[r2SCAN+rVV10] α-cristobalite SiO2(101) with 4.9 single silanols per nm², band of the O-O stretch of OH bonded to Hf and O (one mode per cell) at the reacting site after the step O-HfCl3* + H2O2 → O-HfCl2(OOH)* + HCl (earlier: HfCl4 binds at O-H and loses Cl as HCl), 1.6 nm² cell (remark: the product may have lower forms): mean internuclear distance r of the bonds taking part in the stretch = 1.483 Å, Cartesian interatomic force constant along the bond = 21.4 eV/Å²